First-principles data

| Crystal | Symmetry | Functional | Formation energy per atom [eV atom⁻¹] |
|---|---|---|---|
| AcCuNb2O7 | I-4m2 | DFT-r2SCAN | -2.8 |